Computed values

Sb₄Se₃S₃ in #31
functional: DFT-r2SCAN
remark: doubtful: it includes the strain energy of another functional's geometry
ΔE_mix vs. Pnma Sb₂Se₃ and Pnma Sb₂S₃: 4.927 meV atom⁻¹

Sb₂SeS₂ in #62
functional: PBE0
remark: doubtful: it includes the strain energy of another functional's geometry
ΔE_mix vs. Pnma Sb₂Se₃ and Pnma Sb₂S₃: 15.09 meV atom⁻¹

Sb₈Se₅S₇ in #6
functional: DFT (LDA)
remark: doubtful: it includes the strain energy of another functional's geometry
ΔE_mix vs. Pnma Sb₂Se₃ and Pnma Sb₂S₃: 3.520 meV atom⁻¹